Calculated properties

MnFeAl4 (P4/mmm, No. 123) (double counting: fixed, kelvin: 600) was studied in r2SCAN+DMFT at 600 K with a fixed double counting, paramagnetic, where its DMFT-calculated electronic gap of the paramagnet equals 0.0 eV and its largest equal-time local moment ⟨m_z²⟩^(1/2) from dynamical mean-field theory (DMFT) equals 2.16 μB.
Within r2SCAN+DMFT at 600 K with a fixed double counting, paramagnetic, ZrTi3N4 (R-3m, No. 166) (double counting: fixed, bands: r2scan, kelvin: 600) is found to have a DMFT-calculated electronic gap of the paramagnet of 0.0 eV, a DMFT quasiparticle mass enhancement m*/mb of 1.16, a DMFT Sommerfeld coefficient Cel/T per formula unit of 7.9 mJ/(mol K²), a long-time local moment from DMFT of 0.10 μB and an equal-time local moment from DMFT of 1.434 μB.
Within r2SCAN+DMFT at 600 K with a fixed double counting, paramagnetic, V2MoRe (Fm-3m) is found to have a DMFT-calculated electronic gap of the paramagnet of 0.0 eV, a DMFT quasiparticle mass enhancement m*/mb of 1.10, a DMFT Sommerfeld coefficient Cel/T per formula unit of 4.8 mJ/(mol K²), an equal-time local moment from DMFT of 1.741 μB and a long-time local moment from DMFT of 0.08 μB.
Within r2SCAN+DMFT at 600 K with a fixed double counting, paramagnetic, Mn3CoP4 (Pm, No. 6) is found to have a DMFT-calculated electronic gap of the paramagnet of 0.0 eV, a largest equal-time local moment ⟨m_z²⟩^(1/2) from dynamical mean-field theory (DMFT) of 2.15 μB and a long-time local moment from DMFT of 1.17 μB.
Within PBEsol+DMFT at 600 K with a fixed double counting, paramagnetic, LaMnSi (P4/nmm, No. 129) is found to have a DMFT-calculated electronic gap of the paramagnet of 0.0 eV, a largest equal-time local moment ⟨m_z²⟩^(1/2) from dynamical mean-field theory (DMFT) of 3.43 μB and a max. long-lived local moment mz (DMFT, PM phase) of 3.19 μB.
BaCu3O4 (Cmmm, No. 65) (double counting: fixed, bands: r2scan, kelvin: 600) was studied in r2SCAN+DMFT at 600 K with a fixed double counting, paramagnetic, where its DMFT-calculated electronic gap of the paramagnet equals 0.0 eV, its max. long-lived local moment mz (DMFT, PM phase) equals 0.54 μB and its largest equal-time local moment ⟨m_z²⟩^(1/2) from dynamical mean-field theory (DMFT) equals 0.85 μB.
Within r2SCAN+DMFT at 600 K with a fixed double counting, paramagnetic, Mn2Fe3Ga3 (C2/m, No. 12) (double counting: fixed, bands: r2scan, kelvin: 600) is found to have a DMFT-calculated electronic gap of the paramagnet of 0.0 eV, a max. long-lived local moment mz (DMFT, PM phase) of 3.11 μB and a largest equal-time local moment ⟨m_z²⟩^(1/2) from dynamical mean-field theory (DMFT) of 3.37 μB.
Sr3CuRhO6 (C2/c, No. 15) was studied in PBEsol+DMFT at 600 K, paramagnetic (remark: perhaps too narrow), where its DMFT-calculated electronic gap of the paramagnet equals 0.3 eV.